DFT results

## amorphous InGaZnO4 with a low mass density of 4.75 g cm⁻³, O atom (bonded to 1 In and 2 Ga at 1.84 to 2.28 Å), melt-quench model no. 2, without defects
r²SCAN results
remark: such values missed their lab check; a learned potential made the glass
oxygen-17 quadrupolar coupling C_Q: 4.49 MHz
EFG asymmetry parameter η: 0.83